Simulation summary

We ran ωB97M-V/SMD//B3LYP-D4 with 12 explicit outer waters and a learned potential's vibrations on the aqueous conversion of [Ca(NH2OH)(H2O)7]²⁺ (square antiprismatic, singlet, ligand bound by 1 O on N, protonated at amine N) to [Ca(NH2OH)(H2O)7]²⁺ (square antiprismatic, singlet, ligand bound by 1 amine N, protonated at O on N) (ligand, in any protonation state: hydroxylamine) (remark: not checked against measurements; unsure by about 10 kJ/mol) and found that its standard Gibbs energy change at 25 °C is 27.0 kJ/mol.
We ran optB88-vdW//r2SCAN+rVV10 on the reaction O-H* + CoCp2 → O-Co(C5H5)* + CpH (CoCp2 = bis(cyclopentadienyl)cobalt) on methylated amorphous SiO2 with 2.8 Si-CH3/nm² and 1.4 OH/nm² (model of SiOCH) (1.45 nm² supercell) (remark: r2SCAN+rVV10 missed its lab check on barriers; a spin crossing wasn't calculated; one patch of a glass that a learned potential made; the slab may have a lower form) and found that its activation barrier (from the adsorbed state) is 1.12 eV and its transition-state energy (relative to the separated reactants) is 0.29 eV.
We ran DFT (r2SCAN) on an O atom (bonded to 4 In; 2.95 Å from the defect) at an O vacancy holding one H (charge +1; as H on metal; the missing O was bonded to 4 In and 1 Zn; nearest metals Zn at 1.9 Å, In at 2.4 Å, In at 2.6 Å, In at 2.8 Å and In at 2.8 Å) in amorphous indium-zinc oxide (5:1 In:Zn) (remark: such values missed their lab check; a learned potential made the glass) and found that its quadrupole coupling C_Q of ¹⁷O is -1.70 MHz and its field-gradient asymmetry η is 0.81.
We ran DD-PBE0 on interstitial O2 in amorphous In-Ga-O (In:Ga = 2:1) (at a site beside a void where it rests at charge 0 as a triplet O2 molecule, with O bonded to In at 2.60 Å, and O bonded to In at 2.54 Å, Fermi level at the conduction band minimum, against O2 gas) (remark: a learned potential made the glass; not checked against measurements, and a related check on crystals missed; without dispersion; one site in one model; includes a lasting rearrangement of the glass) and found that its formation energy (charge 0) is 0.79 eV, its formation energy (charge -1) is -0.32 eV and its formation energy (charge -2) is -1.61 eV.
When vacancy-mediated migration of Mo in tetragonal Ti2CN in I41/amd, no. 141 (ordered-alloy cell, substitutional defect at Ti as a complex with a Ti monovacancy) is calculated with HSE06 on r2SCAN geometries (remark: not checked against measurements; a hybrid on so coarse a k-mesh is unreliable in a metal; activation energies built on it missed their lab check), the migration barrier (along [100]) is 4.58 eV.
When the gas-phase dissociative ionization e⁻ + SiMe(NH2) → SiMe + NH2⁺ + 2 e⁻ is calculated with CCSD(T)//ωB97X-D3(BJ) (remark: not checked against measurements), the thermochemical threshold energy at 0 K is 15.63 eV.
When a freestanding HfO2 thin film with (111) surfaces and 5 cation layers derived from the cubic P-43m structure (at -3% biaxial strain, bare, held to its symmetry) is calculated with r2SCAN+rVV10 (remark: the same calculation in HSE06 missed its lab check; keeps its phase only while its symmetry is held; the k-mesh can miss a band edge), the ionisation energy (from the bulk band edge, polarization's positive face) is 7.35 eV and the ionisation energy (from the bulk band edge, polarization's negative face) is 7.93 eV.
We ran DFT (r2SCAN) on an O atom (neighbours Ga at 2.00 Å (which has 6 O), Zn at 2.02 Å (4 O), In at 2.19 Å (5 O), In at 2.35 Å (5 O)) in amorphous In-Ga-Zn-O (In:Ga:Zn = 3:2:1) (defect-free, melt-quenched sample 2) (remark: not checked against measurements; a learned potential made the glass) and found that its initial-state O 1s binding-energy shift (relative to its element's mean in the defect-free film) is -0.38 eV.
We ran B3LYP-D4/C-PCM on the first intermediate in the aqueous cleavage of the Si-Ge bond of Si(OSiH3)(GeH3)2-GeH3 (a cluster model of SiGe under its native oxide) by HF2⁻ (3 further explicit waters, etchant at 1 mol/L, associative path; at this point: adduct) and found that its Si-Ge distance (bond to the leaving group) is 2.400 Å, its Si-F distance (new bond) is 1.975 Å and its angle between the new bond and the bond to the leaving group is 85 degrees.
When trisilylamine adsorbed on amorphous InGaZnO4 with 6.9 OH per nm² (coverage 0.86 per nm², reacted: split into Si3NH8 (on O) and H (on Ga), 1 Si-H bond opened) is calculated with rev-vdW-DF2//r2SCAN+rVV10 (remark: not checked against measurements; one small patch, and a learned potential made the glass; the surface is metastable, as it has a lower form; other products may be lower), the reactive adsorption energy from the gas (negative if exothermic) is -1.78 eV.
We ran r2SCAN+rVV10 on an inhibitor layer of 1,3-dimethylimidazol-2-ylidene (bound by IMe → C5H7N2* + ½ H2) on bare Mo(110) (1.54 nm² cell, 0.7 molecules per nm²) and found that its fraction of the surface covered by the molecules' van der Waals spheres is 0.24, its diameter of the widest opening is 8.6 Å and its mean height of the molecules' top atoms above the surface is 4.2 Å.
We ran r2SCAN on r2SCAN+rVV10 geometries on a Si atom (bonded to H and 3 N) of gaseous tris(dimethylamino)silane (SiH(NMe2)3) (single molecule in vacuum) and found that its Bader charge of Si (ground state) is 2.98 e and its Bader charge of Si (with the core hole, counting its charge) is 2.78 e.
We ran PBE0-D3(BJ) on the gas-phase reaction CaI2 → CaI + I (remark: not checked against measurements) and found that its bond dissociation enthalpy at 298 K is 349.6 kJ/mol and its reaction entropy at 298 K and 1 bar is 123 J/(mol K).
We ran r2SCAN+rVV10//rev-vdW-DF2 on COH* → OH* + C* on Al-terminated γ-TiAl(110) (remark: the same calculation in rev-vdW-DF2 missed its lab check; the slab's lower magnetic state isn't used) and found that its activation barrier from the adsorbed reactant is 0.09 eV.
We ran ωB97M(2)//PBE0-D3(BJ) on the gas-phase reaction Rh(hfac)(C2H4)2 + NH3 → Rh(NH2)(C2H4)2 + Hhfac (hfac: hexafluoroacetylacetonato) (remark: not checked against measurements) and found that its reaction enthalpy at 298 K is 200.6 kJ/mol.
We ran B2GP-PLYP-D3(BJ)//ωB97X-D3(BJ) on the gas-phase dissociative ionization e⁻ + SiMe2(OSiMe3)2 → SiMe2(OSiMe3) + OSiMe3⁺ (rearranged) + 2 e⁻ (parent molecule: octamethyltrisiloxane) (remark: not checked against measurements) and found that its thermochemical threshold energy at 0 K is 12.01 eV.